According to DFT (r2SCAN), the (10-10) surface of Cu2Al (space group P-3m1) (7.1 Å film) has a theoretical Eg of 0.00 eV.
According to HSE12, a neutral Zn interstitial in SrZnSbF (space group P4/nmm) (32-atom supercell) (remark: doubtful) has a total spin moment per cell of 0.000 μB.
According to DFT-PBEsol, a (100) slab of Mn3Ga2Al2 (space group C2/m) (slab thickness = 12.1 Å) has a DOS within ~0.2 eV of EF of 0.624 states/eV per atom, a spin polarization P close to the Fermi level of -10.35 % and a highest spin moment of any atom of 3.046 μB.
At the DFT (r2SCAN) level, a sheet of Al2TeSe shows a VBM depth below vacuum of 5.47 eV.
At the DFT (r2SCAN) level, Ti2VPt (space group Ama2) shows a formation energy from the elements of -0.64 eV per atom.
According to r²SCAN+rVV10, the neutral Se vacancy (site 3 of 10) in Nb4WSe10 (space group Cm) (45-atom supercell) has a DOS within ~0.4 eV of EF of 0.626 states/eV per atom.
At the optB88-vdW level, a (100) slab of LaFeSi2 (space group Cmcm) (slab thickness = 6.2 Å) (remark: doubtful: it includes the strain energy of another functional's geometry) shows a surface energy per unit area of 1.77 J/m².
According to DFT (r2SCAN), a (110) slab of ordered Sc0.5Al0.5N (space group P4/nmm) (slab thickness = 10.8 Å) has a VBM depth below vacuum of 3.85 eV.
According to r²SCAN+D4, Cl at the O position (next to 4 Ga) in CuGa5O8 (space group F-43m) (sublattice concentration 1/16) has a DOS within ~0.4 eV of EF of 0.107 states/eV per atom, a total spin moment per cell of 0.000 μB and a highest spin moment of any atom of 0.000 μB.
At the DFT (r2SCAN) level, a (110) slab of Ti4Co5Ag (space group P4/mmm) (slab thickness = 6.3 Å) shows a surface energy per unit area of 2.05 J/m².
According to PET-OMat-S (machine-learned potential), V2AlN (space group P6_3/mmc) has an average volume per atom of 11.8 Å³ per atom.
At the rVV10 level, a two-dimensional (2D) nanosheet of NiSe2 (space group P-3m1) (2L) shows a cleavage energy Ecl of 0.71 J/m².
According to DFT (r2SCAN), TaRuCo (space group P6_3/mmc) has a bulk elastic modulus of 279 GPa.
At the PBEsol+DMFT level, YCu2O4 (space group I4_1/a) shows a largest persistent d-electron local moment in the paramagnet of 0.324 μB and a maximum instantaneous local moment of a d shell of 0.863 μB.
At the hybrid DFT (HSE06) level, a neutral Al vacancy (site 1 of 2) in Sc12TiAl3 (space group P4/mmm) (32-atom cell, from the pure elements) (remark: doubtful: it includes the strain energy of another functional's geometry) shows a formation energy E_f of 3.83 eV.
At the PET-OMAD-S (machine-learned potential) level, Zn4P2Sb3As3 (space group P1) shows an average volume per atom of 24.0 Å³ per atom.
According to r²SCAN+rVV10, the neutral Ti vacancy (site 3 of 4) in Ti7CN6 (space group C2/m) (42-atom host supercell, chemical potentials taken from the elemental phases) has a formation energy E_f of 3.27 eV.
According to DFT-PBEsol, a (110) slab of ZrAlMoN3 (space group I4mm) (slab thickness = 4.3 Å) has a surface energy per unit area of 1.38 J/m².
At the rev-vdW-DF2 level, the (100) surface of Ag8Ga (space group I4/mmm) (8.5 Å film) (remark: doubtful: it includes the strain energy of another functional's geometry) shows a surface energy per unit area of 1.15 J/m².
According to r²SCAN+SOC, LaRuGe (space group P4/nmm) has a DOS within ~0.2 eV of EF of 0.757 states/eV per atom.
At the hybrid DFT (HSE06) level, Se at the P position (site 1 of 2) in GaAlPSb (space group Pm) (sublattice concentration 1/8) (remark: doubtful: it includes the strain energy of another functional's geometry) shows a ΔE_sub of 0.72 eV.
According to BEEF-vdW, a neutral Al vacancy (next to 9 Al and 2 Mn) in MnFeAl12 (space group Amm2) (28-atom cell) has a DOS within ~0.4 eV of EF of 0.388 states/eV per atom, a spin polarization P close to the Fermi level of -14.51 %, a total spin moment per cell of 1.394 μB and a highest spin moment of any atom of 0.980 μB.
At the hybrid DFT (HSE06) level, GeAs2Te4 (space group R-3m) shows a theoretical maximum gap around the Fermi energy of 0.540 eV and a theoretical E_LUMO − E_HOMO of 0.540 eV.
According to hybrid DFT (HSE06), Ba2HgS3 (space group Pnma) has a theoretical maximum gap around the Fermi energy of 2.369 eV and a theoretical E_LUMO − E_HOMO of 2.369 eV.
At the PBEsol+DMFT level, LiFeO3 (space group R-3) shows a largest persistent d-electron local moment in the paramagnet of 2.808 μB and a maximum instantaneous local moment of a d shell of 3.079 μB.
At the DFT (r2SCAN) level, a neutral O interstitial in clinohedrite (CaH2ZnSiO5) (40-atom host supercell, chemical potentials taken from the elemental phases) shows a formation energy E_f of 1.46 eV.
According to N12, Sc6Zn4CdSi (space group Cmmm) (remark: doubtful: it includes the strain energy of another functional's geometry) has a formation energy from the elements of -0.39 eV per atom.
According to rev-vdW-DF2, Bi4Se3SCl4 (space group Pm) (remark: doubtful: the cell and its end members may not have kept one structure) has a ΔH_mix relative to BiSCl (Pnma) and BiSeCl (Pnma) of 3.378 meV per atom.
According to rev-vdW-DF2, a (010) slab of LaPdZn2Si (space group Imm2) (slab thickness = 8.6 Å) (remark: doubtful) has a DOS within ~0.2 eV of EF of 0.547 states/eV per atom.
According to DFT-PBEsol, Ir8SiO15 (space group P1) (dopants far apart) has a DOS within ~0.4 eV of EF of 0.573 states/eV per atom and a pair interaction energy E_int (negative values indicate attraction) of -0.461 eV.
According to PBEsol+U, the neutral Hf vacancy (site 2 of 2) in TiHf2NbO8 (space group P1) (36-atom supercell) has a DOS within ~0.4 eV of EF of 0.045 states/eV per atom, a spin polarization P close to the Fermi level of -27.07 %, a total spin moment per cell of 0.963 μB and a highest spin moment of any atom of 0.470 μB.
At the DFT (LDA) level, a neutral Ga vacancy (4-fold site) in Ga2NAs (space group R3m) (28-atom cell) (remark: doubtful) shows a DOS within ~0.4 eV of EF of 0.142 states/eV per atom.